compound; symmetry; system; theory; remark; result
trigonal NbMo2Se2Te4; P3m1, trigonal; -; rVV10; -; density of states N(E) averaged over approximately EF ± 0.2 eV 0.572 states/eV per atom
orthorhombic TiSe3; Cmcm, orthorhombic; biaxially strained by -2.4% in the (010) plane; HSE06+D3(BJ); -; density of states N(E) averaged over approximately EF ± 0.2 eV 0.061 states/eV per atom
monoclinic Ca2RuIrO6; C2/m, monoclinic; -; WC; -; "density of states N(E) averaged over approximately EF ± 0.2 eV 0.637 states/eV per atom; DOS spin polarization near EF -6.99 %; highest spin magnetic moment among all atomic sites 1.021 Bohr magnetons"
h-W2N3; -; uniaxial [0001] strain of +2.4%; MS-PBEl; -; density of states N(E) averaged over approximately EF ± 0.2 eV 0.371 states/eV per atom
orthorhombic WMoRu5Ag; Amm2, orthorhombic; +2.4% biaxial (001) strain at constant perpendicular cell length; DFT (r2SCAN); doubtful: the average over energy may be far from the value at the Fermi level itself, and can even change the other way; density of states N(E) averaged over approximately EF ± 0.2 eV 0.786 states/eV per atom
trigonal NaLa2Se3; P-3m1, trigonal; -; hybrid DFT (HSE06); -; density of states N(E) averaged over approximately EF ± 0.2 eV 0.241 states/eV per atom
tetragonal Gd2BiO2; I4/mmm, tetragonal; -; rev-vdW-DF2+U; -; "density of states N(E) averaged over approximately EF ± 0.2 eV 0.127 states/eV per atom; DOS spin polarization near EF -0.90 %; highest spin magnetic moment among all atomic sites 6.850 Bohr magnetons"
tetragonal Li3RhO4; I4/mmm, tetragonal; -; PBEsol+SOC; -; "density of states N(E) averaged over approximately EF ± 0.2 eV 0.558 states/eV per atom; highest spin magnetic moment among all atomic sites 0.932 Bohr magnetons; magnitude of the largest atomic orbital magnetic moment 0.021 Bohr magnetons"
Zr5Al2B3; R-3m; -; DFT-PBEsol; -; density of states N(E) averaged over approximately EF ± 0.2 eV 0.760 states/eV per atom
hexagonal LuAu2; P6/mmm, hexagonal; +3.6% strain along [0001], no Poisson relaxation; r2SCAN+D4; -; "density of states N(E) averaged over approximately EF ± 0.2 eV 0.543 states/eV per atom; average electron speed at the Fermi level 6.353 10⁵ m/s; σ (uniaxial, tension positive) 3.925 GPa"
orthorhombic Pt3AlNi4; Pmm2, orthorhombic; -; DFT-PBEsol; -; "density of states N(E) averaged over approximately EF ± 0.2 eV 1.281 states/eV per atom; DOS spin polarization near EF -59.51 %; Hill shear modulus 77.49 GPa; modulus of elasticity (Hill average) 208.9 GPa; highest spin magnetic moment among all atomic sites 0.731 Bohr magnetons; Hill-averaged Poisson ratio 0.348"
hexagonal Pt5Cu; P-62m, hexagonal; -; hybrid DFT (HSE06); -; density of states N(E) averaged over approximately EF ± 0.2 eV 1.195 states/eV per atom
orthorhombic Nb3Cu; Cmmm, orthorhombic; -; DFT (r2SCAN); -; "density of states N(E) averaged over approximately EF ± 0.2 eV 0.770 states/eV per atom; average electron speed at the Fermi level 4.365 10⁵ m/s; Hill shear modulus 47.84 GPa; modulus of elasticity (Hill average) 131.2 GPa; Hill-averaged Poisson ratio 0.371; polycrystalline P-wave velocity 5.206 km s⁻¹"
Mg3Pd4Ga2; P-3m1; +2.4% biaxial strain in the (0001) plane; SOGGA; -; "density of states N(E) averaged over approximately EF ± 0.2 eV 0.371 states/eV per atom; average in-plane normal stress (+ tensile, − compressive) 5.444 GPa"
hexagonal Ca3PdGa3Ge2; P-62m, hexagonal; biaxially strained by +2% in the (0001) plane; DFT (LDA); -; density of states N(E) averaged over approximately EF ± 0.2 eV 0.321 states/eV per atom
cubic VO2; Fm-3m, cubic; same cell size and shape as WO2; vdW-DF2; -; "density of states N(E) averaged over approximately EF ± 0.2 eV 0.974 states/eV per atom; average electron speed at the Fermi level 1.057 10⁵ m/s; DOS spin polarization near EF 99.49 %; Hill shear modulus 52.86 GPa; modulus of elasticity (Hill average) 138.5 GPa; elastic stiffness c11 348.5 GPa"
orthorhombic HfRh5; Cmmm, orthorhombic; at a pressure of 2 GPa; DFT-PBEsol; -; density of states N(E) averaged over approximately EF ± 0.2 eV 1.111 states/eV per atom
tetragonal Nb5MoCo4; P4/mmm, tetragonal; -; r2SCAN+rVV10; -; density of states N(E) averaged over approximately EF ± 0.2 eV 1.062 states/eV per atom
Mn5FeCo4; P4/mmm; -; rev-vdW-DF2+SOC; -; "density of states N(E) averaged over approximately EF ± 0.2 eV 0.949 states/eV per atom; highest spin magnetic moment among all atomic sites 2.723 Bohr magnetons; magnitude of the largest atomic orbital magnetic moment 0.046 Bohr magnetons"
cubic In7Te; Fm-3m, cubic; uniaxial [111] strain of +0.8%; r2SCAN+SOC; doubtful: the k-mesh, or the interpolation on it, may be too coarse; density of states N(E) averaged over approximately EF ± 0.2 eV 0.356 states/eV per atom
trigonal Au3Ga2; P-3m1, trigonal; -; rSCAN; -; density of states N(E) averaged over approximately EF ± 0.2 eV 0.284 states/eV per atom
monoclinic Sr2RuCuZn6; C2/m, monoclinic; -; HSE12s; -; density of states N(E) averaged over approximately EF ± 0.2 eV 0.344 states/eV per atom
cubic Pd3Al; Fm-3m, cubic; -; DFT-PBEsol; -; "density of states N(E) averaged over approximately EF ± 0.2 eV 0.384 states/eV per atom; average electron speed at the Fermi level 6.268 10⁵ m/s"
TiVO4; I-4m2; +1.5% biaxial strain in the (001) plane, other dimensions held; LAK; -; "density of states N(E) averaged over approximately EF ± 0.2 eV 0.569 states/eV per atom; DOS spin polarization near EF 100 %; highest spin magnetic moment among all atomic sites 1.067 Bohr magnetons"